crystal	system	method	mean internuclear distance r of the bonds taking part in the stretch [Å]
(101) surface of α-cristobalite SiO2 with 4.9 Q³ silanols/nm²	band of the Si-O stretch of OH bonded to Si and Zr (one mode per cell) at the reacting site before the step Zr-O-H* + HfCl4 → Zr-O-HfCl3* + HCl (earlier: ZrCl4 binds at O-H and loses Cl as HCl, then H2O replaces the grafted group's Cl with OH, releasing HCl (three times)), 1.6 nm² per periodic cell	GGA-PBEsol	1.675